Simulation summary

Q: What does ωB97M-V//ωB97X-D3(BJ) give for the gas-phase dissociation InCl2(Me-amd)⁻ → InCl2 + Me-amd⁻ (Me-amd: N,N'-dimethylacetamidinato) (remark: not checked against measurements)?
A: The dissociation energy at 0 K is 2.92 eV.

Q: What does r2SCAN+rVV10 give for a surface Si atom (bonded to H and Si, and to 2 O of the adsorbate; 1.2 Å above the adsorbate-free surface's top heavy atom) beside reacted RuO4 (split into O2Ru (on Si) and 2 × O (on Si)) on silicon (100) surface in the 2×1 reconstruction with one hydrogen atom bonded to each dimer atom (coverage 0.85 per nm²) (remark: other products may be lower)?
A: The bond length Si-H is 1.49 Å, the bond length Si-Si is 2.42 Å, the shortest bond length Si-O (to the adsorbate) is 1.63 Å and the longest bond length Si-O (to the adsorbate) is 1.69 Å.

Task: estimate the LAK on r2SCAN geometries result for an O atom (bonded to 2 In and 2 Zn; to 1 In and 2 Zn without the defect; 2.78 Å from the defect) at an O vacancy holding one H (charge -1; as H on metal; the missing O was bonded to 3 In; nearest metals In at 2.0 Å, In at 2.6 Å, In at 2.9 Å, Zn at 3.1 Å and In at 3.6 Å) in InGaZnO4 (amorphous, low density, 4.75 g/cm³) (remark: such values missed their lab check; a learned potential made the glass; metals trap two of the electrons, and in HSE06 such forms are almost never as stable as charge +1; the sign means little, as η is near 1).
Answer: quadrupole coupling C_Q of ¹⁷O -1.55 MHz

Task: estimate the r2SCAN+rVV10//rev-vdW-DF2 result for the reaction Ir(Me-amd)(CO)* → Ir(CO)* + Me-amd* on Ir(111) (Me-amd: N,N'-dimethylacetamidinate) (remark: the same calculation in rev-vdW-DF2 missed its lab check).
Answer: activation barrier from the adsorbed reactant 0.27 eV

Task: estimate the r2SCAN+rVV10 result for the band of the symmetric Si-Cl stretch of Cl bonded to Si (mixed with the skeletal bend at SiH bonded to two Cl and O; one mode per cell) at the reacting site before the step O-SiHCl2* + H2O → O-SiHCl(OH)* + HCl (earlier: SiHCl3 binds at O-H and loses Cl as HCl) on a-SiO2 surface at a coverage of 4.1 OH/nm² (1.5 nm² cell) (remark: not checked against measurements; one small patch, and a learned potential made the glass; less sure, as it couples to atoms that were held).
Answer: infrared intensity (per cell, field normal to the surface) 0.0 km/mol

Task: estimate the scalar-relativistic r2SCAN result for an isolated neutral Na–Os atom pair (lowest electronic state found, the interaction energy over the bare nuclei's repulsion) (remark: not checked against measurements).
Answer: screening function (0.6 Å apart) 0.0332, screening function (0.7 Å apart) 0.0225 and screening function (0.8 Å apart) 0.0158

Q: What does rev-vdW-DF2 give for Ru in place of one Al atom 1.1 Å below the Al-terminated Al3Ti(110) surface?
A: The height of Ru above the clean surface's top atoms is -1.34 Å, the displacement of Ru from the lattice site is 0.23 Å, the distance from Ru to the nearest Ti is 2.65 Å, the distance from Ru to the nearest Al is 2.73 Å, the Bader charge of Ru is -1.97 e and the largest displacement of a host atom is 0.15 Å.

Q: What does HSE06 on r2SCAN geometries give for amorphous SiBCN with 8% H and one added Ga atom (charge +1, Fermi level at mid-gap, mean over cells' lowest sites) (remark: not checked against measurements; the glass is a bond-switching model; the guest binds to a flaw of the glass in some cells; the glass settled further in some cells)?
A: The solution energy (against a free Ga atom) is -2.65 eV.

Task: estimate the r2SCAN+rVV10 result for cubic (zinc blende) GaN with compensating V_cation and V_N at 4.17% and 4.17% of their respective sublattices (stress-free, Ga46N46 cell).
Answer: effective coordination number of Ga 3.9, mean bond length of Ga 1.935 Å, effective coordination number of N 3.9 and mean bond length of N 1.936 Å

Q: What does DLPNO-CCSD(T)/CBS//B3LYP-D4 plus ωB97M-V/SMD solvation with no outer waters and a literature proton hydration energy give for the half-reaction [Sn(OH)3(H2O)3]⁺(aq) + 2 e⁻ → [Sn(OH)3]⁻(aq) + 3 H2O (remark: the same calculation in ωB97M-V/SMD missed its lab check; the method's mean absolute error on like measurements is 0.29 V)?
A: The standard reduction potential vs SHE is 0.03 V.

Q: What does PBEsol + Kubo-Greenwood give for chlorine atoms randomly occupying rhodium lattice sites in cubic rhodium aluminide (RhAl) (Pm-3m, No. 221) (6.1 per 100 lattice sites, or 12% of the Rh sites, atoms at rest, averaged over directions) (remark: not checked against measurements; many defects may have changed form on relaxing)?
A: The residual resistivity is 186 μΩ cm and the residual resistivity per defect concentration is 30 μΩ cm per % of sites.

Task: estimate the r2SCAN+rVV10 result for wurtzite GaN with 25% Mg and 12.5% Ta on the cation sublattice (stress-free, one quasi-random Ga30Mg12Ta6N48 cell, single domain) (remark: not checked against measurements).
Answer: elastic constant C11 285 GPa, elastic constant C12 123 GPa, elastic constant C13 102 GPa, elastic constant C33 262 GPa and elastic constant C44 77 GPa

Task: estimate the vdW-DF2 result for HI adsorbed on Ru(0001)-(2×2)-O with 0.25 ML O in hcp hollows (coverage 0.99 per nm², reacted: split into I (on Ru) and H (on Ru), 1 I-H bond opened) (remark: not checked against measurements; other products may be lower).
Answer: reactive adsorption energy from the gas (negative if exothermic) -1.46 eV

Q: What does r2SCAN give for wurtzite AlN alloyed with Y at 4.17% of the cation sites (stress-free, one quasi-random Al46Y2N48 cell, lowest unconstrained path found for polarization reversal in 48 formula units) (remark: not checked against measurements)?
A: The switching barrier is 79.7 meV per formula unit.

Q: What does HSE06 on r2SCAN+rVV10 geometries give for P42/nmc tetragonal ZrO2, Be on 9.38% of cation sites, compensating O vacancies on 4.69% of O sites (stress-free, one quasi-random Zr29Be3O61 cell) (remark: not checked against measurements; the tetragonal cell is distorted, and is tetragonal only on average)?
A: The calculated band gap (counting any defect levels) is 5.53 eV.

Q: What does HSE06 + transition-state theory with r2SCAN prefactors give for oxygen vacancy in amorphous In2O3 (180-atom sample no. 5) (remark: a learned potential made the glass; not checked against measurements)?
A: The log10 of the defect's diffusivity in cm²/s (charge +2, at 100 °C) is -17.0, the log10 of the defect's diffusivity in cm²/s (charge +2, at 200 °C) is -13.8, the log10 of the defect's diffusivity in cm²/s (charge +2, at 300 °C) is -11.7 and the log10 of the defect's diffusivity in cm²/s (charge +2, at 400 °C) is -10.2.

Task: estimate the ωB97M-V//ωB97X-D3(BJ) result for gaseous Ru(O2CH)3 (name: tris(formato)ruthenium).
Answer: Ru 4d share of the extra electron's orbital in the relaxed anion 90 %, O 2p share of the extra electron's orbital in the relaxed anion 7 % and root-mean-square radius of the extra electron's orbital in the relaxed anion 1.1 Å

Q: What does transition-state theory on rev-vdW-DF2//r2SCAN+rVV10 give for the reaction Mo(NtBu)2(NMe2)2 → Mo(NtBu)2(NMe2)* + NMe2* (Mo(NtBu)2(NMe2)2 = bis(tert-butylimido)bis(dimethylamido)molybdenum) at a full inhibitor layer of pyridine (bound by pyridine → C5H4N* + ½ H2; 4.7 per nm²) on bare W(110) slab (1.48 nm² cell, gas at 10 Pa) (remark: not checked against measurements; a structure isn't fully relaxed; from a constrained structure, not a true saddle; the final products' energy is unknown; with estimated vibrations)?
A: The log10 of the net rate per site in s⁻¹, ignoring competing reactions (150 °C) is -86.5, the log10 of the net rate per site in s⁻¹, ignoring competing reactions (250 °C) is -71.2 and the log10 of the net rate per site in s⁻¹, ignoring competing reactions (350 °C) is -60.8.

Task: estimate the ωB97M-V//ωB97X-D3(BJ) result for the gas-phase dissociative ionization e⁻ + AlH2(vinyl) → AlH(vinyl) + H⁺ + 2 e⁻ (remark: not checked against measurements).
Answer: thermochemical threshold energy at 0 K 17.15 eV

Q: What does B3LYP-D4/C-PCM give for the first transition state in the aqueous cleavage of the Si-O bond of Si(OSi(OH)3)(OH)2-OSi(OH)3 (a cluster model of SiO2) by water (3 further explicit waters, in pure water, associative path; at this point: Si-O forms and 2 H transfers)?
A: The Si-O distance (bond to the leaving group) is 1.686 Å, the magnitude of the imaginary frequency is 571 cm-1, the Si-O distance (forming bond) is 1.822 Å and the angle between the forming bond and the bond to the leaving group is 88 degrees.

Task: estimate the HSE06 on r2SCAN+rVV10 geometries result for the BN(1L)/In2Te3(1L) stack (polar In2Te3, α-In2Se3 prototype) (√3×√3 on 1×1 cells, rotated by 30°, the polar layer strained to fit, as the polar layer's dipole switches from away from BN to toward it) (remark: not checked against measurements).
Answer: change in the valence band offset (BN's edge minus the polar layer's) -1.012 eV and change in the mean electrostatic potential at BN's atoms relative to the polar layer's 1.006 V

Q: What does harmonic transition-state theory on r2SCAN+rVV10//rev-vdW-DF2 give for the reaction SiI3N(C(CH3)(NCH(CH3)2))(CH(CH3)2)* → SiI2N(C(CH3)(NCH(CH3)2))(CH(CH3)2)* + I* on Si-terminated NiSi2(111) (remark: the same calculation in rev-vdW-DF2 missed its lab check on barriers; a lower, chelated state may have been missed; the barrier may be too low, as DFT didn't follow the whole path)?
A: The log10 of the forward rate constant in s⁻¹ (200 °C) is 9.2, the log10 of the forward rate constant in s⁻¹ (300 °C) is 9.8 and the log10 of the forward rate constant in s⁻¹ (400 °C) is 10.3.

Q: What does r2SCAN+rVV10 give for one triplet O2 molecule in a-SiN:H with 20 at.% H (Si44N62H26 model) (remark: not checked against measurements; the glass is a bond-switching model; the search can miss sites where the gas takes an electron or reacts; for the intact gas, which may also react with the glass; may be too low, as a cell with no path isn't counted; in some cells the gas is partly an ion, which semilocal DFT favours, or some of the gas's spin passes to the glass)?
A: The barrier to permeation (highest point of the easiest path through the glass, relative to the free gas, median over 4 cells) is 1.85 eV, the barrier to permeation with zero-point energy (highest point of the easiest path through the glass, relative to the free gas, median over 4 cells) is 1.90 eV, the barrier to diffusion (highest point of the easiest path through the glass, relative to the lowest site, median over 4 cells) is 1.81 eV and the barrier to diffusion with zero-point energy (highest point of the easiest path through the glass, relative to the lowest site, median over 4 cells) is 1.83 eV.

Q: What does r2SCAN+rVV10 give for a gain peak (mostly the N-C stretch of CH3 bonded to N; the lower in wavenumber of 2 such) in the infrared difference spectrum (after less before, reacting groups only, field normal to the surface, 20 cm-1 line width) of the step O-H* + Hf(NEtMe)4 → O-Hf(NEtMe)3* + HNEtMe on fully passivated Ge(100)-2×1 with one OH on each dimer atom along one side of the row and one H on each along the other (1.3 nm² cell) (remark: the product may have lower forms)?
A: The harmonic wavenumber is 1140 cm-1.